compound, space group, system, theory, frequency at which the normalised accumulated lattice thermal conductivity for 100 nm crystallites reaches 50% [cm^-1], frequency at which the normalised accumulated lattice thermal conductivity for 100 nm crystallites reaches 90% [cm^-1]
CaAl₂S₄, Pnma, at 600 K, DFT (r2SCAN), 64, 199
Li2CoGeS4, Pc, at 600 K, DFT (r2SCAN), 59, 128